TlPbUBr6 in P-31c / r2SCAN+U / magnitude of m_s(U) with SOC: 2.68 Bohr magnetons / net spin magnetic moment including spin–orbit interaction: 2.90 μB per formula unit
ordered CdSe0.25S0.75 in Pmn21 / r2SCAN+rVV10 / C11: 82.0 GPa / C12: 52.9 GPa / C13: 45.8 GPa / C22: 82.0 GPa / C23: 45.9 GPa / C33: 91.4 GPa
MgP in P42/mnm / r²SCAN / energy separation between the two highest valence bands: 0.00 eV
Fr3LaSb2O6 in P-3m1 / r²SCAN / minimum antimony–oxygen bond distance d_min: 1.95 angstrom / minimum lanthanum–oxygen bond distance d_min: 2.44 angstrom / minimum francium–oxygen bond distance d_min: 3.24 angstrom
Cu2HgGeTe3S in Cm / HSE06 + spin-orbit coupling / largest eigenvalue of the hole effective mass tensor: 0.91 mₑ / DOS effective mass m*_DOS (holes): 0.33 mₑ / VB effective density of states at 300 K: 4.9e+18 cm⁻³
Ba2Zn2SnAs4 in C2/m / r2SCAN+rVV10 / unsigned quadrupole coupling constant (QCC) of Zn: 12.0 MHz / highest NQR transition frequency for Zn: 3.38 MHz / main component V_zz of the EFG tensor at Sn: 6.88 ×10²¹ V/m² / η_Q(Sn): 0.16
HfTiC in P3m1 / r²SCAN / 5d-projected local density of states at the Fermi level per eV per hafnium atom: 0.64 / 3d-projected local density of states at the Fermi level per eV per titanium atom: 0.79 / 2p-projected local density of states at the Fermi level per eV per carbon atom: 0.11
HfZn16 in Cmcm / r²SCAN / ⟨q_Bader⟩(Hf): 1.37 e / ⟨q_Bader⟩(Zn): -0.09 e